When MgSn2 (R-3m) is calculated with DFT-PBEsol, the elastic modulus C13 is 32.99 GPa, the elastic modulus C33 is 55.32 GPa, the elastic modulus C44 is 20.79 GPa, the Poisson's ratio from the Hill-averaged bulk and shear moduli is 0.321, the polycrystalline longitudinal sound velocity is 3.459 km/s and the v_t (polycrystal) is 1.776 km/s.

When HfSnO4 (Cmmm) (-1.5% biaxial strain in the (100) plane) is calculated with TASK, the calculated band gap E_g is 4.1 eV.